First-principles data

With G0W0@ωB97X-D3(BJ)//ωB97X-D3(BJ), we obtain for gaseous Zr(iPr)Cl3 (name: trichloro(isopropyl)zirconium) (remark: not checked against measurements) an electron binding energy of occupied level 7, numbered downward from the highest with degenerate levels taken together of 13.1 eV, an electron binding energy of occupied level 8, numbered downward from the highest with degenerate levels taken together of 13.3 eV, an electron binding energy of occupied level 9, numbered downward from the highest with degenerate levels taken together of 14.2 eV, an electron binding energy of occupied level 10, numbered downward from the highest with degenerate levels taken together of 14.6 eV, an electron binding energy of occupied level 11, numbered downward from the highest with degenerate levels taken together of 15.4 eV and an electron binding energy of occupied level 12, numbered downward from the highest with degenerate levels taken together of 15.9 eV.